Calculated properties

- amorphous In-La-O (In:La = 5:1): r²SCAN (remark: a learned potential made the glass; not checked against measurements; sensitive to soft modes) ionic part of the static dielectric constant 12.9